Compound  System  Method  Remark  Cu 2p3/2 core-level binding energy relative to EF (calibrated against one experimental peak) [eV]  Cu 2p3/2 CLS relative to the substrate component [eV]
pristine copper (111) substrate  surface Cu atom (bonded to 9 Cu, and to Mo of the adsorbate; 0.2 Å below the adsorbate-free surface's top heavy atom) beside intact adsorbed MoCl5, adsorbate coverage of 1.14 per nm²  RPBE ΔSCF on r2SCAN+rVV10 geometries  its lab check passed, but had no case like this; may include a change of magnetic state  932.84  0.03